PBEsol gives monoclinic SrV2O6 (C2/m, No. 12) (remark: doubtful: two programs disagree under PBEsol) a ν_H of 0.255 and a longitudinal wave velocity of the polycrystalline aggregate of 5.860 km s⁻¹.

HSE06 predicts that selenium at the arsenic position (site 4 of 7) in monoclinic ordered InP0.125As0.875 (Cm, No. 8) (1 of 21 replaced) (remark: doubtful: it includes the strain energy of another functional's geometry) has a substitutional energy of 0.26 eV.